DFT results

- reaction Al(CH3)2Cl* → Al(CH3)Cl* + CH3* on the Al/Rh termination of RhAl(110) precovered by PF3 at 3.0 per nm², supercell area of 1.01 nm²: r2SCAN+rVV10//rev-vdW-DF2 (remark: the same calculation in rev-vdW-DF2 missed its lab check on clean surfaces' barriers) activation energy (E_a) relative to the adsorbed reactant state 0.03 eV, E_a,app (from the gas-phase reactant) -1.69 eV, ΔE_TS relative to the clean surface (gas-phase reference for both) 0.15 eV
- amorphous In-Ga oxide (In:Ga = 1:2), H atom (neighbours Ga at 1.72 Å (which has 4 O), In at 2.11 Å (5 O); nearest O at 2.43 and 2.49 Å) at interstitial H (charge -1; as H on metal; nearest metals Ga at 1.7 Å, In at 2.1 Å, Ga at 2.5 Å, Ga at 3.1 Å and Ga at 3.4 Å): HSE06 on r2SCAN geometries (remark: such values missed their lab check, which had only other elements; a learned potential made the glass; usually not the lowest form at this charge) NQCC C_Q for ²H 0.037 MHz, quadrupole asymmetry parameter η 0.75
- uncovered (110) face of tungsten, band of the symmetric W-O stretch of O bonded to C and two W (mixed with the Mo-C stretch of C bonded to Mo and O; 2 modes per cell) at the reacting site after the step Mo(CO)6 → Mo(CO)5* + CO*, 1.1 nm² surface cell: PBEsol (remark: the product may have lower forms) ⟨d⟩ of the stretching bonds 2.116 Å
- amorphous In-Ga-Zn-O (In:Ga:Zn = 3:1:1), O atom (neighbours Zn at 1.84 Å (which has 4 O), Ga at 1.87 Å (4 O), In at 2.16 Å (6 O); 2.16 Å from the defect) at an O vacancy (charge +2; the missing O was bonded to 1 In, 1 Ga and 1 Zn; nearest metals In at 2.1 Å, Ga at 2.1 Å, Zn at 2.4 Å, In at 3.2 Å and Ga at 3.3 Å), convolved with a 1 eV broadening function, energies calibrated on the observed peak of ZnO: LAK with a full core hole on r2SCAN geometries (remark: not checked against measurements; a learned potential made the glass) absolute height of the 1st of 3 peaks in the oxygen K-edge absorption spectrum 1.01 Mb, absolute height of the 2nd of 3 peaks in the oxygen K-edge absorption spectrum 0.73 Mb, maximum cross-section of the 3rd of 3 peaks in the O K-edge absorption spectrum 0.56 Mb
- alpha-aluminium oxide, substitutional zinc on the aluminum site next to substitutional zirconium on the aluminum site, charge +1, spin 1/2, about C1 symmetry, nucleus: Al with 6 O at 1.85 to 1.96 Å, 1.93 Å from the atom with the most spin: DD-PBE0 on HSE06 geometries (remark: the isotropic part lacks core polarization) isotropic component of the aluminum-27 hyperfine interaction -15.4 MHz, ²⁷Al anisotropic hyperfine constant b (A∥ = a + 2b) 0.93 MHz
- BCl3 adsorbed on a clean 4H-SiC (11-20) slab, adsorbed without dissociation, 0.93/nm²: rev-vdW-DF2//r2SCAN+rVV10 (remark: the same calculation in r2SCAN+rVV10 missed its lab check; at best metastable, as a reacted form is lower in r2SCAN+rVV10) E_ads (negative for stable adsorption) -3.04 eV
- the reaction Co(tmeda)(C2H4)* → Co(C2H4)* + tmeda* on Co(0001), tmeda: tetramethylethylenediamine: harmonic transition-state theory on rev-vdW-DF2 (remark: this method missed its lab check on barriers; the barrier may be too low, as DFT didn't follow the whole path) base-10 logarithm of the forward reaction rate constant in s⁻¹ at 200 °C 1.5, base-10 logarithm of the forward reaction rate constant in s⁻¹ at 300 °C 3.5, base-10 logarithm of the forward reaction rate constant in s⁻¹ at 400 °C 5.0, log10 of the site-normalized backward rate constant in s⁻¹ at unit coverages, 300 °C 4.7
- reaction SiH3N(CH3)2* → N(CH3)2* + SiH3* on the Co/Si termination of CoSi(100) precovered by PF3 at 4.3 per nm², supercell area of 1.17 nm²: harmonic transition-state theory on RPBE//rev-vdW-DF2 (remark: an adsorbed state may be short-lived; only an estimate, as no saddle converged; may be too fast, as any rise to the separated fragments isn't counted) base-10 logarithm of the forward reaction rate constant in s⁻¹ at 200 °C -22.7, base-10 logarithm of the forward reaction rate constant in s⁻¹ at 300 °C -16.8, base-10 logarithm of the forward reaction rate constant in s⁻¹ at 400 °C -12.7
- gas-phase dissociative ionization e⁻ + Hf(EtCp)(NMe2)2 → Hf(EtCp)(NMe2) + NMe2⁺ (rearranged) + 2 e⁻: r2SCAN-D4//ωB97X-D3(BJ) (remark: not checked against measurements) 0 K thermochemical threshold energy 9.93 eV
- amorphous ternary oxide containing indium and zinc in a mole ratio of 1 to 1, Zn atom (neighbours O at 1.89, 2.00, 2.00 and 2.03 Å; nearest metal In at 3.01 Å; 2.49 Å from the defect) at interstitial H (charge +1; as a hydroxyl; nearest metals Zn at 2.5 Å, Zn at 2.5 Å, In at 2.7 Å, In at 3.0 Å and In at 3.0 Å): r2SCAN (remark: not checked against measurements; a learned potential made the glass; without the cell's charged background, about 0.2 eV higher per unit of positive charge; with the core hole its sign may differ) initial-state Zn 1s core-level shift (CLS) from the mean Zn binding energy in the defect-free film 0.11 eV, Zn 1s binding energy shift without final-state effects, relative to the same atom in the absence of the defect 0.40 eV
- amorphous ternary oxide containing gallium and zinc in a mole ratio of 5 to 1, Ga atom (bonded to 4 O; to 5 O without the defect; 2.23 Å from the defect) at an O vacancy (charge +2; the missing O was bonded to 3 Ga; nearest metals Ga at 1.6 Å, Ga at 2.2 Å, Ga at 2.6 Å, Ga at 3.3 Å and Ga at 3.4 Å): HSE06 on r2SCAN geometries (remark: such values missed their lab check; a learned potential made the glass; includes a lasting rearrangement of the glass) nuclear quadrupole coupling constant C_Q of ⁷¹Ga -20.3 MHz
- monoclinic ZrO2 (space group P21/c), Sc on Zr's site next to Sc on Zr's site, charge -1, spin 1/2, about C1 symmetry, nucleus: Sc with 7 O at 2.06 to 2.35 Å, part of the defect, 2.19 Å from the atom with the most spin: HSE06 (remark: transition-metal guests' couplings missed their lab check; this charge is never the stable one) a_iso(⁴⁵Sc) -13.2 MHz, anisotropic hyperfine constant b of ⁴⁵Sc (A∥ = a + 2b) -0.23 MHz